DFT results

BaCa2SrNb2O9 in P-3m1, trigonal by r²SCAN+D3(BJ) → highest zone-centre vibration of the computed cell 882.8 cm⁻¹
NbMo2SiC4 in P3m1 by LAK → calculated band gap 0.00 eV
Sr2ScBiO6 in R-3, rhombohedral by DD-RSH-CAM → calculated smallest direct gap 5.089 eV
KLiGeCl6 in F-43m, cubic by HSE06 → lowest optical phonon at the zone centre (negative if imaginary) -181.1 cm⁻¹